Simulation summary

compound & case & theory & remark & result \\
\hline
gaseous Mo(C4H6)(CO) & name: (butadiene)(carbonyl)molybdenum & binary-encounter-Bethe (BEB) theory on G0W0 levels//ωB97X-D3(BJ) & not checked against measurements & electron-impact ionization rate coefficient (Maxwellian electrons, kT = 2 eV) 1.9e-15 m³/s; electron-impact ionization rate coefficient (Maxwellian electrons, kT = 3 eV) 9.8e-15 m³/s; electron-impact ionization rate coefficient (Maxwellian electrons, kT = 5 eV) 4.4e-14 m³/s; electron-impact ionization rate coefficient (Maxwellian electrons, kT = 10 eV) 1.8e-13 m³/s \\
gaseous Co(allyl)(CO)3 & name: (allyl)tricarbonylcobalt & binary-encounter-Bethe (BEB) theory on G0W0 levels//ωB97X-D3(BJ) & not checked against measurements & electron-impact ionization rate coefficient (Maxwellian electrons, kT = 2 eV) 6e-16 m³/s; electron-impact ionization rate coefficient (Maxwellian electrons, kT = 3 eV) 4e-15 m³/s; electron-impact ionization rate coefficient (Maxwellian electrons, kT = 5 eV) 2.4e-14 m³/s; electron-impact ionization rate coefficient (Maxwellian electrons, kT = 10 eV) 1.3e-13 m³/s \\
gaseous CoClBr2 & name: dibromochlorocobalt & binary-encounter-Bethe (BEB) theory on G0W0 levels//ωB97X-D3(BJ) & not checked against measurements & electron-impact ionization rate coefficient (Maxwellian electrons, kT = 2 eV) 3.3e-16 m³/s; electron-impact ionization rate coefficient (Maxwellian electrons, kT = 3 eV) 3e-15 m³/s; electron-impact ionization rate coefficient (Maxwellian electrons, kT = 5 eV) 2e-14 m³/s; electron-impact ionization rate coefficient (Maxwellian electrons, kT = 10 eV) 1e-13 m³/s \\
gaseous Ir(SiH3)(CO) & name: carbonyl(silyl)iridium & binary-encounter-Bethe (BEB) theory on G0W0 levels//ωB97X-D3(BJ) & not checked against measurements & electron-impact ionization rate coefficient (Maxwellian electrons, kT = 2 eV) 8.9e-16 m³/s; electron-impact ionization rate coefficient (Maxwellian electrons, kT = 3 eV) 5.6e-15 m³/s; electron-impact ionization rate coefficient (Maxwellian electrons, kT = 5 eV) 2.9e-14 m³/s; electron-impact ionization rate coefficient (Maxwellian electrons, kT = 10 eV) 1.3e-13 m³/s \\
gaseous CoCp(PMe3) & name: (cyclopentadienyl)(trimethylphosphine)cobalt & binary-encounter-Bethe (BEB) theory on G0W0 levels//ωB97X-D3(BJ) & not checked against measurements & electron-impact ionization rate coefficient (Maxwellian electrons, kT = 2 eV) 2e-15 m³/s; electron-impact ionization rate coefficient (Maxwellian electrons, kT = 3 eV) 1e-14 m³/s; electron-impact ionization rate coefficient (Maxwellian electrons, kT = 5 eV) 5.1e-14 m³/s; electron-impact ionization rate coefficient (Maxwellian electrons, kT = 10 eV) 2.3e-13 m³/s \\
gaseous BMe2(SMe) & name: (methanethiolato)dimethylborane & binary-encounter-Bethe (BEB) theory on G0W0 levels//ωB97X-D3(BJ) & not checked against measurements & electron-impact ionization rate coefficient (Maxwellian electrons, kT = 2 eV) 4e-16 m³/s; electron-impact ionization rate coefficient (Maxwellian electrons, kT = 3 eV) 3.3e-15 m³/s; electron-impact ionization rate coefficient (Maxwellian electrons, kT = 5 eV) 2.2e-14 m³/s; electron-impact ionization rate coefficient (Maxwellian electrons, kT = 10 eV) 1.1e-13 m³/s \\
gaseous CoH(chd) & name: (1,3-cyclohexadiene)hydridocobalt & binary-encounter-Bethe (BEB) theory on Hartree-Fock orbitals with an ωB97M-V threshold & not checked against measurements & electron-impact ionization rate coefficient (Maxwellian electrons, kT = 2 eV) 7.2e-16 m³/s \\
gaseous MnCp & name: (cyclopentadienyl)manganese & binary-encounter-Bethe (BEB) theory on G0W0 levels//ωB97X-D3(BJ) & not checked against measurements & electron-impact ionization rate coefficient (Maxwellian electrons, kT = 2 eV) 1.2e-15 m³/s; electron-impact ionization rate coefficient (Maxwellian electrons, kT = 3 eV) 6.5e-15 m³/s; electron-impact ionization rate coefficient (Maxwellian electrons, kT = 5 eV) 3e-14 m³/s; electron-impact ionization rate coefficient (Maxwellian electrons, kT = 10 eV) 1.3e-13 m³/s \\
gaseous Hf(OMe)4(SMe2) & name: (dimethyl sulfide)tetramethoxohafnium & binary-encounter-Bethe (BEB) theory on G0W0 levels//ωB97X-D3(BJ) & not checked against measurements & electron-impact ionization rate coefficient (Maxwellian electrons, kT = 2 eV) 9.2e-16 m³/s; electron-impact ionization rate coefficient (Maxwellian electrons, kT = 3 eV) 7.3e-15 m³/s; electron-impact ionization rate coefficient (Maxwellian electrons, kT = 5 eV) 4.7e-14 m³/s; electron-impact ionization rate coefficient (Maxwellian electrons, kT = 10 eV) 2.4e-13 m³/s \\
gaseous Se(NMe2) & name: (dimethylamido)selenium & binary-encounter-Bethe (BEB) theory on G0W0 levels//ωB97X-D3(BJ) & not checked against measurements & electron-impact ionization rate coefficient (Maxwellian electrons, kT = 2 eV) 8.1e-16 m³/s; electron-impact ionization rate coefficient (Maxwellian electrons, kT = 3 eV) 4.8e-15 m³/s; electron-impact ionization rate coefficient (Maxwellian electrons, kT = 5 eV) 2.4e-14 m³/s; electron-impact ionization rate coefficient (Maxwellian electrons, kT = 10 eV) 1e-13 m³/s \\
gaseous Ru(NMe2)2 & name: bis(dimethylamido)ruthenium & binary-encounter-Bethe (BEB) theory on G0W0 levels//ωB97X-D3(BJ) & not checked against measurements & electron-impact ionization rate coefficient (Maxwellian electrons, kT = 2 eV) 2.1e-15 m³/s; electron-impact ionization rate coefficient (Maxwellian electrons, kT = 3 eV) 1.1e-14 m³/s; electron-impact ionization rate coefficient (Maxwellian electrons, kT = 5 eV) 5.1e-14 m³/s; electron-impact ionization rate coefficient (Maxwellian electrons, kT = 10 eV) 2.1e-13 m³/s \\
gaseous ReO3F & name: fluorotrioxorhenium & binary-encounter-Bethe (BEB) theory on G0W0 levels//ωB97X-D3(BJ) & not checked against measurements & electron-impact ionization rate coefficient (Maxwellian electrons, kT = 2 eV) 5.6e-17 m³/s; electron-impact ionization rate coefficient (Maxwellian electrons, kT = 3 eV) 7.4e-16 m³/s; electron-impact ionization rate coefficient (Maxwellian electrons, kT = 5 eV) 6.9e-15 m³/s; electron-impact ionization rate coefficient (Maxwellian electrons, kT = 10 eV) 4.7e-14 m³/s \\